Simulation summary

According to r²SCAN, Ni7Zn6Ge2 in Fd-3m has an absorption of a small sphere in water (400 to 700 nm) of 26 μm²/μm³ and an absorption of a small sphere in water (700 to 1350 nm) of 5.2 μm²/μm³.